Relaxed structures from a DFT study of interstitial Ni at the Ga core of the 90° Shockley partial in GaAs (F-43m)

They can include metastable forms and reference structures, such as a clean host or a free molecule. Learned potentials proposed many of the starting structures, and made any amorphous part.

The defect in the dipole's cell (As288Ga288Ni, charge +3, net moment 1 μB), relaxed in r2SCAN:
577
Lattice="19.6274 -19.6999 0.0151 21.968 19.6999 -0.0305 0 0 16.0337" pbc="T T T"
Ga 18.002 -12.707 0.006
As 10.982 -10.263 0.016
As 17.969 -10.248 0.007
As 24.884 -10.247 0.004
Ga 20.287 -9.433 0.006
Ga 27.182 -9.432 -0.001
As 20.32 -6.976 0.01
As 27.2 -6.988 0.008
Ga 22.639 -6.157 0.008
Ga 29.503 -6.196 0.025
Ga 15.693 -6.138 0.007
As 15.809 -3.675 0.011
As 22.757 -3.697 0.008
As 29.559 -3.742 0.016
Ga 18.177 -2.867 0.013
Ga 25.077 -2.865 0.001
As 18.492 -0.42 0.029
Ga 7.871 0.407 0.019
Ga 20.832 0.42 0.002
As 35.453 2.825 -0.002
As 21.142 2.866 0.008
As 14.373 3.014 0.016
Ga 23.477 3.702 0.001
Ga 37.762 3.713 -0.02
Ga 16.666 3.766 0.017
As 30.606 6.096 0.028
As 16.719 6.195 0.016
As 23.584 6.155 0.002
Ga 32.942 6.947 -0.005
Ga 12.148 6.998 -0.012
Ga 19.018 6.995 0.006
Ga 25.915 6.963 0.002
As 12.137 9.421 -0.003
As 19.026 9.439 0.007
As 25.946 9.423 -0.004
Ga 14.436 10.215 0.034
Ga 28.272 10.235 0.003
Ga 21.325 10.26 -0.005
As 21.277 12.715 -0.013
As 28.24 12.701 -0.017
Ga 16.69 13.467 -0.008
Ga 23.578 13.53 -0.021
Ga 18.848 16.798 -0.027
Ga 30.592 3.611 0.084
As 14.404 12.65 0.073
Ga 31.871 -3.014 0.217
Ga 13.97 0.627 0.23
As 32.431 -0.626 0.723
Ga 11.68 0.642 1.127
As 34.726 -0.617 1.735
As 12.204 -3.533 1.891
Ga 24.319 0.423 1.939
As 10.99 2.927 1.904
Ga 6.533 3.735 1.937
Ga 8.697 7.024 1.943
As 16.993 -16.816 2.002
Ga 19.295 -15.983 2.004
As 19.175 -13.533 2.005
As 26.057 -13.527 1.993
Ga 14.472 -12.746 2.011
Ga 21.476 -12.712 2.003
As 14.465 -10.261 2.006
As 21.44 -10.26 2.006
As 28.311 -10.252 2.001
Ga 30.62 -9.496 2.009
Ga 9.816 -9.413 2.023
Ga 16.799 -9.433 2.013
Ga 23.742 -9.439 2.009
As 30.606 -7.075 2.014
As 16.835 -6.962 2.021
As 23.768 -6.988 2.01
As 9.824 -6.916 2.006
Ga 19.173 -6.154 2.016
Ga 26.07 -6.174 2.008
Ga 12.161 -6.043 1.96
As 4.984 -3.721 2.004
As 19.296 -3.693 2.024
As 26.161 -3.719 2.004
Ga 35.105 -3.035 2.006
Ga 7.295 -2.891 2.011
Ga 21.637 -2.863 2.009
Ga 28.466 -2.934 2.017
Ga 14.658 -2.811 1.998
As 28.786 -0.479 1.951
As 21.958 -0.415 1.994
Ga 4.545 0.417 2.005
Ga 39.28 0.432 1.954
As 4.268 2.871 1.994
As 17.718 2.874 2.023
As 24.638 2.867 1.993
Ga 34.16 3.569 2.004
Ga 20.031 3.7 2.015
Ga 27.013 3.662 1.999
Ga 13.253 3.836 2.006
As 27.09 6.13 2
As 34.105 6.069 1.99
As 13.276 6.248 2.011
As 20.131 6.152 2.011
Ga 29.439 6.929 2.038
Ga 15.589 6.995 2.02
Ga 22.441 6.979 2.006
As 15.585 9.426 2.033
As 22.469 9.435 2.002
As 29.462 9.417 2.009
Ga 17.878 10.244 2.012
Ga 24.783 10.249 1.998
As 17.833 12.69 2.008
As 24.744 12.707 1.988
Ga 20.118 13.522 1.993
Ga 27.058 13.521 1.988
As 20.004 15.976 1.977
Ga 22.282 16.811 1.969
As 21.975 19.271 1.957
Ga 32.892 -6.296 2.12
As 6.889 -0.446 2.056
As 15.133 -0.387 2.108
Ga 17.459 0.425 2.065
As 31.713 2.767 2.137
As 32.852 -3.868 2.242
Ga 31.032 0.394 2.454
As 11.507 -0.258 3.568
Ni 9.888 1.496 3.587
Ga 11.044 -2.733 3.919
As 38.084 -0.429 3.9
Ga 27.639 0.401 3.905
Ga 35.696 0.415 3.87
As 7.708 2.919 3.938
As 20.455 -16.826 4.006
Ga 22.74 -15.989 4.005
As 15.68 -13.541 4.009
As 22.625 -13.545 4.007
Ga 18.001 -12.716 4.008
Ga 24.913 -12.727 4.004
As 10.982 -10.273 4.021
As 17.971 -10.257 4.011
As 24.871 -10.284 4.01
Ga 27.158 -9.471 4.006
Ga 13.3 -9.396 4.002
Ga 20.289 -9.441 4.011
As 20.324 -6.984 4.014
As 27.157 -7.043 4.012
As 13.319 -6.899 3.982
Ga 29.466 -6.331 4.018
Ga 22.638 -6.16 4.012
Ga 8.651 -6.064 4.012
Ga 15.676 -6.113 4.022
As 29.456 -3.919 4.005
As 36.238 -3.764 4.03
As 22.754 -3.704 4.01
As 15.766 -3.641 4.036
As 8.63 -3.546 4.002
Ga 3.774 -2.905 4.003
Ga 18.154 -2.852 4.025
Ga 25.069 -2.879 4.004
As 3.435 -0.446 3.99
As 25.337 -0.427 3.98
Ga 1.117 0.419 3.981
Ga 20.861 0.421 4.03
As 28.15 2.822 4.027
As 14.297 2.923 4.003
As 21.157 2.868 4.014
As 35.425 2.857 3.99
Ga 16.618 3.71 4.023
Ga 23.492 3.698 4.002
Ga 37.761 3.701 3.969
Ga 9.968 3.918 4.035
As 16.691 6.157 4.026
As 23.597 6.157 4.005
As 9.865 6.3 3.961
Ga 32.942 6.932 4.003
Ga 18.997 6.97 4.014
Ga 25.929 6.973 4.002
Ga 12.177 7.051 4.018
As 19.016 9.418 4.012
As 25.965 9.442 3.998
As 12.139 9.467 4.019
Ga 14.453 10.211 4.046
Ga 21.315 10.247 4.006
Ga 28.295 10.27 4.005
As 21.27 12.702 3.998
As 28.288 12.755 3.989
Ga 16.694 13.488 4.02
Ga 23.569 13.518 3.99
As 23.448 15.974 3.977
Ga 18.853 16.82 3.974
As 18.498 -0.408 4.089
Ga 7.887 0.452 4.085
Ga 13.945 0.491 4.057
Ga 30.573 3.603 4.132
As 30.599 6.089 4.07
As 14.426 12.634 4.083
Ga 31.665 -3.042 4.246
As 31.148 -0.64 4.773
Ga 10.579 0.735 5.706
As 28.845 -0.627 5.764
As 34.779 -0.48 5.919
Ga 39.247 0.422 5.916
As 21.973 19.279 5.946
As 16.971 -16.822 6.007
Ga 19.281 -15.993 6.007
As 19.166 -13.54 6.014
As 26.073 -13.541 6.001
Ga 14.51 -12.702 6.013
Ga 21.47 -12.721 6.013
As 21.433 -10.268 6.017
As 14.483 -10.232 6.003
As 28.313 -10.243 6.013
Ga 30.617 -9.469 6.042
Ga 9.815 -9.417 6.024
Ga 16.814 -9.423 6.013
Ga 23.734 -9.45 6.012
As 16.848 -6.961 6.011
As 23.755 -7.001 6.017
As 30.605 -7.045 6.045
As 9.82 -6.92 6.018
Ga 19.184 -6.153 6.016
Ga 26.057 -6.203 6.018
Ga 12.157 -6.058 5.992
As 26.122 -3.759 6.016
As 4.987 -3.722 6.003
As 19.306 -3.697 6.017
As 12.198 -3.549 5.967
Ga 28.421 -3.03 5.99
Ga 7.297 -2.885 6.006
Ga 21.645 -2.868 6.016
Ga 35.079 -2.942 6.016
Ga 14.617 -2.776 6.049
As 21.967 -0.421 6.027
Ga 4.51 0.419 5.986
Ga 24.294 0.434 6.004
As 4.287 2.873 5.975
As 17.702 2.87 6.031
As 24.62 2.876 6.014
Ga 6.568 3.713 6.007
Ga 20.027 3.691 6.015
Ga 26.979 3.69 6.004
Ga 34.241 3.687 6.033
Ga 13.349 3.816 6.041
As 20.129 6.148 6.017
As 27.079 6.15 6.014
As 34.159 6.148 6.006
As 13.291 6.235 6.022
Ga 8.707 7.03 5.995
Ga 15.597 7.002 6.037
Ga 22.443 6.973 6.009
Ga 29.423 6.957 6.047
As 15.591 9.432 6.05
As 22.471 9.43 6.008
As 29.456 9.434 6.018
Ga 17.887 10.237 6.018
Ga 24.786 10.244 6.003
As 17.845 12.678 6.012
As 24.747 12.705 5.994
Ga 20.122 13.532 6
Ga 27.061 13.518 5.99
As 20.006 15.988 5.984
Ga 22.285 16.82 5.979
Ga 32.902 -6.283 6.098
As 6.829 -0.44 6.056
Ga 17.29 0.432 6.069
As 31.914 2.821 6.149
As 11.04 3.084 6.058
As 32.867 -3.853 6.175
As 14.857 -0.317 6.179
Ga 32.552 0.441 6.456
As 10.178 -0.436 7.773
Ga 10.836 -2.859 7.916
As 25.497 -0.426 7.943
Ga 27.894 0.413 7.9
Ga 35.931 0.391 7.875
As 20.46 -16.824 8.004
Ga 22.751 -15.994 7.999
As 15.683 -13.53 8.02
As 22.635 -13.542 8.011
Ga 18.003 -12.707 8.02
Ga 24.919 -12.7 8.002
As 10.981 -10.262 8.031
As 24.888 -10.254 8.011
As 17.969 -10.248 8.021
Ga 13.309 -9.415 8.008
Ga 20.288 -9.434 8.02
Ga 27.181 -9.428 8.018
As 20.321 -6.976 8.024
As 27.2 -6.986 8.024
As 13.342 -6.932 7.982
Ga 8.593 -6.155 8.027
Ga 22.64 -6.157 8.022
Ga 29.504 -6.196 8.043
Ga 15.693 -6.137 8.014
As 36.229 -3.789 8.004
As 8.508 -3.69 8.023
As 15.807 -3.674 8.009
As 22.758 -3.697 8.023
As 29.559 -3.741 8.033
Ga 3.806 -2.881 8.016
Ga 18.175 -2.866 8.021
Ga 25.078 -2.866 8.016
As 3.486 -0.42 8.03
As 18.487 -0.419 8.024
As 38.229 -0.436 7.953
Ga 1.124 0.42 7.998
Ga 20.829 0.422 8.008
As 35.453 2.826 8.014
As 7.672 2.897 8.011
As 21.143 2.867 8.024
As 28.187 2.85 7.985
Ga 23.478 3.703 8.017
Ga 37.762 3.713 7.995
Ga 16.686 3.77 8.046
Ga 9.883 3.86 8.05
As 30.605 6.096 8.045
As 16.729 6.201 8.039
As 23.585 6.157 8.019
As 9.851 6.268 8
Ga 32.941 6.947 8.011
Ga 12.159 7.023 8.025
Ga 19.025 7.001 8.026
Ga 25.916 6.965 8.019
As 12.142 9.441 8.02
As 19.033 9.445 8.026
As 25.948 9.427 8.013
Ga 28.273 10.24 8.023
Ga 21.33 10.266 8.013
As 21.284 12.72 8.005
As 28.244 12.708 8.003
Ga 16.694 13.473 8.01
Ga 23.585 13.536 7.999
As 23.472 15.994 7.984
Ga 18.85 16.801 7.991
Ga 7.901 0.442 8.056
As 14.405 3.013 8.06
Ga 30.591 3.611 8.101
Ga 14.443 10.226 8.055
As 14.408 12.659 8.092
Ga 31.871 -3.014 8.234
Ga 13.893 0.637 8.296
As 32.43 -0.625 8.739
Ga 11.663 0.659 9.359
As 34.724 -0.615 9.751
As 12.234 -3.577 9.89
As 16.996 -16.813 10.014
Ga 19.3 -15.981 10.012
As 19.177 -13.531 10.018
As 26.056 -13.503 10.008
Ga 14.473 -12.744 10.025
Ga 21.479 -12.712 10.015
As 14.465 -10.259 10.019
As 21.441 -10.26 10.02
As 28.307 -10.233 10.024
Ga 30.619 -9.488 10.034
Ga 9.817 -9.415 10.04
Ga 16.799 -9.432 10.026
Ga 23.744 -9.442 10.019
As 30.606 -7.068 10.034
As 16.833 -6.961 10.031
As 23.768 -6.989 10.024
As 9.828 -6.92 10.025
Ga 19.172 -6.153 10.029
Ga 26.07 -6.173 10.025
Ga 12.172 -6.072 9.967
As 5.017 -3.689 10.027
As 19.294 -3.692 10.035
As 26.16 -3.719 10.021
Ga 35.104 -3.032 10.024
Ga 21.636 -2.863 10.023
Ga 28.465 -2.934 10.034
Ga 14.677 -2.818 10.006
As 28.784 -0.479 9.968
As 21.957 -0.415 10.003
Ga 4.619 0.428 10.043
Ga 24.318 0.423 9.952
Ga 39.283 0.435 9.968
As 4.247 2.873 10.003
As 17.734 2.874 10.047
As 24.637 2.867 10.01
As 11.005 2.963 9.976
Ga 34.161 3.569 10.02
Ga 20.041 3.703 10.037
Ga 27.013 3.662 10.016
Ga 6.49 3.763 9.973
Ga 13.247 3.86 10.017
As 27.09 6.13 10.017
As 34.105 6.069 10.006
As 20.138 6.156 10.03
As 13.289 6.267 10.04
Ga 8.699 7.048 9.995
Ga 15.598 7.007 10.042
Ga 22.447 6.985 10.025
As 22.476 9.442 10.02
As 29.463 9.417 10.026
Ga 17.884 10.251 10.03
Ga 24.79 10.26 10.016
As 17.837 12.695 10.025
As 24.759 12.722 10.006
Ga 20.122 13.527 10.011
Ga 27.074 13.545 10.009
As 20.007 15.98 9.994
Ga 22.286 16.815 9.985
As 21.98 19.275 9.968
Ga 32.892 -6.292 10.139
Ga 7.334 -2.839 10.059
As 15.172 -0.399 10.098
Ga 17.481 0.424 10.07
Ga 29.439 6.929 10.055
As 15.592 9.436 10.053
As 7.01 -0.374 10.159
As 31.713 2.767 10.153
As 32.852 -3.864 10.261
Ga 31.03 0.394 10.471
As 11.679 -0.365 11.67
Ga 11.137 -2.783 11.936
As 38.081 -0.428 11.911
Ga 27.636 0.4 11.922
Ga 35.694 0.417 11.886
As 20.443 -16.823 12.02
Ga 22.724 -15.983 12.018
As 15.68 -13.537 12.025
As 22.62 -13.539 12.023
Ga 18.002 -12.714 12.022
Ga 24.905 -12.714 12.022
As 10.983 -10.276 12.037
As 17.97 -10.255 12.026
As 24.867 -10.274 12.027
Ga 27.156 -9.464 12.031
Ga 13.303 -9.4 12.019
Ga 20.289 -9.44 12.026
As 20.321 -6.982 12.029
As 27.155 -7.037 12.033
As 13.322 -6.908 12.001
Ga 29.465 -6.328 12.037
Ga 22.637 -6.161 12.027
Ga 8.663 -6.051 12.032
Ga 15.678 -6.119 12.038
As 29.455 -3.917 12.023
As 36.237 -3.764 12.046
As 22.751 -3.704 12.026
As 8.679 -3.536 12.026
Ga 3.78 -2.895 12.018
Ga 18.159 -2.855 12.041
Ga 25.066 -2.879 12.021
As 3.444 -0.437 11.995
As 25.333 -0.426 11.996
Ga 1.121 0.425 11.99
Ga 20.873 0.42 12.044
As 28.15 2.821 12.043
As 14.298 2.891 12.001
As 21.163 2.868 12.034
As 35.427 2.859 12.006
As 7.611 3.007 11.994
Ga 16.605 3.701 12.04
Ga 23.496 3.699 12.021
Ga 37.764 3.704 11.984
Ga 9.886 3.841 11.979
As 16.692 6.15 12.043
As 23.601 6.159 12.022
As 9.858 6.258 11.98
Ga 32.943 6.931 12.02
Ga 12.151 7.042 12.038
Ga 18.996 6.968 12.032
Ga 25.931 6.976 12.019
As 19.017 9.417 12.029
As 25.969 9.446 12.016
As 12.135 9.461 12.039
Ga 21.316 10.249 12.023
Ga 28.299 10.277 12.022
As 21.273 12.704 12.015
As 28.299 12.763 12.007
Ga 16.692 13.487 12.037
Ga 23.572 13.524 12.007
As 23.453 15.98 11.992
Ga 18.851 16.82 11.99
As 15.773 -3.649 12.051
As 18.518 -0.411 12.097
Ga 14.023 0.436 12.081
Ga 30.573 3.603 12.148
As 30.599 6.088 12.087
Ga 14.448 10.208 12.064
As 14.425 12.632 12.101
Ga 8.013 0.616 12.199
Ga 31.664 -3.041 12.264
As 31.146 -0.639 12.791
Ga 10.371 0.635 13.444
As 28.843 -0.625 13.782
As 34.779 -0.48 13.935
Ga 39.241 0.423 13.927
As 21.965 19.279 13.95
As 16.969 -16.821 14.024
Ga 19.278 -15.99 14.027
As 19.163 -13.537 14.032
As 26.053 -13.505 14.034
Ga 14.51 -12.7 14.032
Ga 21.467 -12.719 14.031
As 21.431 -10.266 14.035
As 28.312 -10.251 14.032
As 14.483 -10.23 14.025
Ga 9.817 -9.42 14.04
Ga 16.814 -9.422 14.032
Ga 23.732 -9.448 14.033
As 16.847 -6.96 14.033
As 23.753 -6.999 14.036
As 9.826 -6.926 14.034
Ga 19.183 -6.153 14.035
Ga 26.055 -6.2 14.038
Ga 12.167 -6.072 14.021
As 26.12 -3.757 14.035
As 4.994 -3.715 14.015
As 19.304 -3.696 14.038
As 12.218 -3.576 14.014
Ga 28.42 -3.028 14.008
Ga 7.307 -2.866 14.004
Ga 21.645 -2.869 14.034
Ga 35.079 -2.942 14.033
As 6.797 -0.431 14.047
As 21.967 -0.421 14.049
Ga 4.488 0.432 14.002
Ga 24.293 0.433 14.024
As 4.236 2.881 14.006
As 17.704 2.868 14.046
As 24.622 2.875 14.033
As 10.954 2.956 13.968
Ga 13.261 3.745 14.012
Ga 20.027 3.691 14.034
Ga 26.98 3.689 14.021
Ga 34.243 3.687 14.049
Ga 6.49 3.761 14.015
As 20.13 6.148 14.034
As 27.08 6.149 14.031
As 34.16 6.149 14.023
As 13.268 6.182 14.024
Ga 8.709 7.018 13.995
Ga 15.571 6.975 14.046
Ga 22.444 6.973 14.026
As 22.472 9.431 14.025
As 29.457 9.433 14.033
Ga 17.877 10.226 14.033
Ga 24.787 10.245 14.019
As 17.84 12.669 14.028
As 24.749 12.707 14.009
Ga 20.117 13.527 14.015
Ga 27.064 13.523 14.004
As 20.001 15.984 13.998
Ga 22.28 16.819 13.992
Ga 30.613 -9.472 14.057
As 30.604 -7.047 14.063
Ga 32.9 -6.285 14.115
Ga 14.633 -2.798 14.074
Ga 17.338 0.426 14.088
Ga 29.423 6.956 14.063
As 15.58 9.411 14.064
As 32.866 -3.854 14.191
As 14.937 -0.345 14.193
As 31.915 2.822 14.166
Ga 32.552 0.441 14.473
As 10.132 -0.439 15.663
Ga 10.816 -2.83 15.929
Ga 27.894 0.414 15.918
Ga 35.932 0.39 15.891
As 20.448 -16.825 16.031
Ga 22.736 -15.99 16.036
As 15.683 -13.53 16.039
As 22.628 -13.539 16.034
Ga 24.909 -12.69 16.032
Ga 13.308 -9.413 16.034
As 13.341 -6.929 16.018
Ga 8.589 -6.162 16.036
As 36.227 -3.793 16.02
As 8.501 -3.701 16.023
Ga 3.794 -2.892 16.023
As 3.443 -0.433 16.028
As 25.497 -0.425 15.962
As 38.23 -0.438 15.969
Ga 1.095 0.418 16.008
As 7.625 2.867 15.985
As 28.188 2.851 16.002
Ga 9.84 3.794 15.968
As 9.849 6.216 15.994
As 23.461 15.987 15.997
